When ZrPtS3Te [P3m1, No. 156] (on the lattice of ZrHfS3Te) is calculated with r2SCAN+rVV10+SOC, the electronic DOS in a window of about ±0.2 eV centered on the Fermi energy is 0.235 states/eV per atom.
When TiZn2Si [P4/mmm, No. 123] (-1% biaxial strain in the (001) plane) is calculated with DFT (PBEsol), the electronic DOS in a window of about ±0.2 eV centered on the Fermi energy is 0.313 states/eV per atom, the mean Fermi speed is 6.098 10⁵ m/s, the strain-induced change in total energy is 2.669 meV per atom and the mean in-plane normal stress in the tension-positive convention is -2.897 GPa.
We ran BEEF-vdW on CaLa2Cd3 [P4/mmm, No. 123] and found that its electronic DOS in a window of about ±0.2 eV centered on the Fermi energy is 1.007 states/eV per atom.
When NbTi2 [Fd-3m, No. 227] is calculated with DFT (r2SCAN) (remark: doubtful: two programs disagree under PBEsol), the electronic DOS in a window of about ±0.2 eV centered on the Fermi energy is 1.304 states/eV per atom.
We ran DFT (r2SCAN) on Mn2SiSe4 [Cmmm, No. 65] and found that its electronic DOS in a window of about ±0.2 eV centered on the Fermi energy is 0.051 states/eV per atom and its largest on-site spin moment is 4.378 Bohr magnetons.
When YAlGa [P-6m2] is calculated with r2SCAN+D3(BJ)-ATM, the electronic DOS in a window of about ±0.2 eV centered on the Fermi energy is 0.352 states/eV per atom, the mean Fermi speed is 6.860 10⁵ m/s, the Drude plasma energy ħω_p averaged over directions is 4.798 eV, the ab-plane unscreened plasma frequency is 4.316 eV, the Drude plasma frequency for light polarized along c is 5.641 eV and the bulk resistivity × MFP, directional mean is 15.80 10⁻¹⁶ Ω m².
We ran r2SCAN+SOC on YCoAl2 [Cmcm, No. 63] and found that its electronic DOS in a window of about ±0.2 eV centered on the Fermi energy is 0.720 states/eV per atom.
When PbSiGe2 [C2/m, No. 12] is calculated with DFT-LDA, the electronic DOS in a window of about ±0.2 eV centered on the Fermi energy is 0.041 states/eV per atom.
When BaMnPF [P4/nmm, No. 129] is calculated with optPBE-vdW, the electronic DOS in a window of about ±0.2 eV centered on the Fermi energy is 0.672 states/eV per atom, the near-EF spin polarization is -72.82 % and the largest on-site spin moment is 1.446 Bohr magnetons.
When NiIn2 [I4/mcm, No. 140] (on the lattice of IrIn2) is calculated with DFT (r2SCAN), the electronic DOS in a window of about ±0.2 eV centered on the Fermi energy is 0.503 states/eV per atom.
We ran DFT (r2SCAN) on Ir7In [Fm-3m] and found that its electronic DOS in a window of about ±0.2 eV centered on the Fermi energy is 0.697 states/eV per atom.
We ran PBEsol+SOC on V2MoAu [P4/nmm, No. 129] and found that its electronic DOS in a window of about ±0.2 eV centered on the Fermi energy is 0.798 states/eV per atom.
When HfTaNb [P3m1] is calculated with LDA (VWN), the electronic DOS in a window of about ±0.2 eV centered on the Fermi energy is 1.286 states/eV per atom and the mean Fermi speed is 3.042 10⁵ m/s.
We ran DFT (r2SCAN) on Ta5Ru [C2/m, No. 12] (-3% uniaxial strain along [010]) and found that its electronic DOS in a window of about ±0.2 eV centered on the Fermi energy is 0.696 states/eV per atom, its strain-induced change in total energy is 10.77 meV per atom and its uniaxial tensile stress (negative in compression) is -6.687 GPa.
We ran DFT (PBEsol) on ZrHfMo [P3m1, No. 156] and found that its electronic DOS in a window of about ±0.2 eV centered on the Fermi energy is 0.986 states/eV per atom, its G_Hill is 38.74 GPa, its VRH Young's modulus is 106.3 GPa, its stiffness matrix element C11 is 193.1 GPa, its stiffness matrix element C12 is 145.6 GPa and its stiffness matrix element C13 is 97.01 GPa.
We ran SG4 on Zn2Al [Cmmm, No. 65] and found that its electronic DOS in a window of about ±0.2 eV centered on the Fermi energy is 0.294 states/eV per atom.
We ran DFT-LDA on ZrNbN2 [P4/mmm, No. 123] and found that its electronic DOS in a window of about ±0.2 eV centered on the Fermi energy is 0.437 states/eV per atom and its mean Fermi speed is 8.480 10⁵ m/s.
When Tl2Se (thallium(I) selenide) [P-3m1, No. 164] is calculated with vdW-DF3-opt1, the electronic DOS in a window of about ±0.2 eV centered on the Fermi energy is 0.074 states/eV per atom.
When CaLaPdAg [F-43m] is calculated with DFT (PBEsol), the electronic DOS in a window of about ±0.2 eV centered on the Fermi energy is 0.645 states/eV per atom, the mean Fermi speed is 5.232 10⁵ m/s, the G_Hill is 21.70 GPa, the VRH Young's modulus is 58.37 GPa, the stiffness matrix element C11 is 90.49 GPa and the stiffness matrix element C12 is 48.71 GPa.
We ran r2SCAN-L on V2MoPd [P4/nmm, No. 129] and found that its electronic DOS in a window of about ±0.2 eV centered on the Fermi energy is 0.755 states/eV per atom.
We ran DFT-LDA on CaNi3Al2 [P6/mmm] (at 8 GPa) (remark: doubtful) and found that its electronic DOS in a window of about ±0.2 eV centered on the Fermi energy is 0.372 states/eV per atom.
We ran DFT (PBEsol) on Zr2Ru3GeSi3 [Amm2, No. 38] (on the lattice of Zr2Ru3PdSi3) and found that its electronic DOS in a window of about ±0.2 eV centered on the Fermi energy is 0.488 states/eV per atom.
We ran r2SCAN-L on BaPdAgZn [R3m, No. 160] and found that its electronic DOS in a window of about ±0.2 eV centered on the Fermi energy is 0.421 states/eV per atom and its mean Fermi speed is 5.675 10⁵ m/s.
We ran DFT (PBEsol) on ZrRhPt [P63/mmc] (on the lattice of TiRhPt) and found that its electronic DOS in a window of about ±0.2 eV centered on the Fermi energy is 0.526 states/eV per atom, its Drude plasma energy ħω_p averaged over directions is 3.888 eV, its ab-plane unscreened plasma frequency is 3.606 eV, its Drude plasma frequency for light polarized along c is 4.398 eV, its bulk resistivity × MFP, directional mean is 14.15 10⁻¹⁶ Ω m² and its bulk resistivity × MFP, basal plane is 18.41 10⁻¹⁶ Ω m².
When TiCu3In4 [P4/mmm] is calculated with MS-PBEl, the electronic DOS in a window of about ±0.2 eV centered on the Fermi energy is 0.510 states/eV per atom.
When Sc2RuZn2 [I4/mmm] is calculated with BLYP, the electronic DOS in a window of about ±0.2 eV centered on the Fermi energy is 0.373 states/eV per atom.
When Ga2Al2N3P [P3m1, No. 156] (+0.8% biaxial strain in the (0001) plane) is calculated with DFT (PBEsol), the electronic DOS in a window of about ±0.2 eV centered on the Fermi energy is 0.048 states/eV per atom, the strain-induced change in total energy is 1.529 meV per atom and the mean in-plane normal stress in the tension-positive convention is 2.376 GPa.
We ran WC on RuCu8 [I4/mmm, No. 139] and found that its electronic DOS in a window of about ±0.2 eV centered on the Fermi energy is 0.692 states/eV per atom.
When B2 CoAl [Pm-3m] (+1.2% shear strain between [110] and [001]) is calculated with rSCAN, the electronic DOS in a window of about ±0.2 eV centered on the Fermi energy is 0.406 states/eV per atom, the mean Fermi speed is 3.111 10⁵ m/s, the strain-induced change in total energy is 1.328 meV per atom and the shear stress is 1.910 GPa.
When Fr2WOCl5 [I4mm, No. 107] is calculated with hybrid DFT (HSE06) (remark: doubtful: the average over energy may be far from the value at the Fermi level itself, and can even change the other way), the electronic DOS in a window of about ±0.2 eV centered on the Fermi energy is 0.510 states/eV per atom.
We ran WC on LaAgZnAl2 [Imm2] and found that its electronic DOS in a window of about ±0.2 eV centered on the Fermi energy is 0.482 states/eV per atom.
When BaCoCuP2 [I-4m2, No. 119] is calculated with hybrid DFT (HSE06), the electronic DOS in a window of about ±0.2 eV centered on the Fermi energy is 0.460 states/eV per atom, the G_Hill is 38.16 GPa, the VRH Young's modulus is 97.63 GPa, the stiffness matrix element C11 is 151.8 GPa, the stiffness matrix element C12 is 28.58 GPa and the stiffness matrix element C13 is 51.26 GPa.